the gas-phase dissociation W(OH)4⁺ → W(OH)3 + OH⁺ by ωB97M-V//ωB97X-D3(BJ) (remark: not checked against measurements; a ground state's spin is unsure) => dissociation energy at 0 K 10.77 eV
vacant O site near the interface of the HfO2/SiO2 stack on the (110) face of Si, 2.5 Å into the amorphous SiO2 from interface 1, the upper (110) face of Si against SiO2, at a site bonded to 2 Si, Fermi level at the VBM of Si, against O2 molecules by hybrid DFT (HSE06) (remark: one site in one model; not checked against measurements) => E^f (q = 0) 4.30 eV
gaseous AsH2(SiMe3)⁺, doublet, cation of: (trimethylsilyl)arsine by ωB97X-D3(BJ) => distance between the central As atom and a coordinating H atom 1.502 Å, distance between As and Si 2.456 Å, hydrogen–arsenic–hydrogen angle 102 deg, H–As–Si valence angle 119 deg
amorphous HfO2 with 6.7 OH per nm², reaction O-H* + HfCp(NMe2)3 → O-Hf(C5H5)(NMe2)2* + HNMe2 (HfCp(NMe2)3 = (cyclopentadienyl)tris(dimethylamido)hafnium) at a full inhibitor layer of CF3COOH (bound by CF3COOH + OH* → C2O2F3* + H2O; 4.2 per nm²), 1.19 nm² cell by r²SCAN+rVV10 (remark: not checked against measurements; an unconfirmed saddle; one patch of a glass that a learned potential made) => transition-state level, with the zero of energy at the separated reactants 0.90 eV, reaction barrier from the adsorbed state 1.66 eV, change in transition-state energy due to the inhibitor (inhibited − uninhibited, most favorable site on each) 2.63 eV